Calculations on AlGaInTe4 (P-4) (P-4-ordered, unlike-pair fraction 67%) with r2SCAN (remark: doubtful: it includes the strain energy of another functional's geometry) yield an energy relative to the ordered I-4 structure of 8.538 meV per atom.
Calculations on Ag4Cl2IBr (Aem2) with r2SCAN0 (remark: doubtful: it includes the strain energy of another functional's geometry) yield an energy relative to the ordered I-4 structure of 0.887 meV per atom.
Calculations on MgCdGe2As4 (P1) with LDA (remark: doubtful: it includes the strain energy of another functional's geometry) yield an energy relative to the ordered I-4 structure of 0.483 meV per atom.
With LDA, we obtain for copper cadmium tin selenide (Cu2CdSnSe4) (Ama2) (remark: doubtful: it includes the strain energy of another functional's geometry) an energy relative to the ordered I-4 structure of 52.91 meV per atom.
Calculations on SnAg2MgTe4 (Fmm2) with SCAN (remark: doubtful: it includes the strain energy of another functional's geometry) yield an energy relative to the ordered I-4 structure of 6.004 meV per atom.
With r2SCAN, we obtain for SiGeS4 (P2221) an energy relative to the ordered I-4 structure of 3.291 meV per atom.
Calculations on Li2InBS4 (Fmm2) with r2SCAN yield an energy relative to the ordered I-4 structure of 21.57 meV per atom.
With PBEsol, we obtain for Al2AgCuTe4 (P1) an energy relative to the ordered I-4 structure of 45.83 meV per atom.
Calculations on AlAgGeS4 (P1) with LDA (remark: doubtful: it includes the strain energy of another functional's geometry) yield an energy relative to the ordered I-4 structure of 84.02 meV per atom.
With PBE0, we obtain for LiAgScAlSe4 (Ama2) (remark: doubtful: it includes the strain energy of another functional's geometry) an energy relative to the ordered I-4 structure of 78.60 meV per atom.
With LDA, we obtain for GaCuSiSe4 (Ama2) (remark: doubtful: it includes the strain energy of another functional's geometry) an energy relative to the ordered I-4 structure of 48.75 meV per atom.
Calculations on AgLiIn2Te4 (Aem2) with HSE06 (remark: doubtful: it includes the strain energy of another functional's geometry) yield an energy relative to the ordered I-4 structure of 36.31 meV per atom.
With sX-LDA, we obtain for MgAg2GeSe4 (P1) (remark: doubtful: it includes the strain energy of another functional's geometry) an energy relative to the ordered I-4 structure of 25.68 meV per atom.
With HSE06, we obtain for Al4Si2SeS (P1) an energy relative to the ordered I-4 structure of 43.25 meV per atom.
Calculations on Zn2HgCdS4 (Ama2) with HSEsol (remark: doubtful: it includes the strain energy of another functional's geometry) yield an energy relative to the ordered I-4 structure of 14.94 meV per atom.
Calculations on BeHgGe2P4 (Fmm2) with B3LYP (remark: doubtful: it includes the strain energy of another functional's geometry) yield an energy relative to the ordered I-4 structure of 6.402 meV per atom.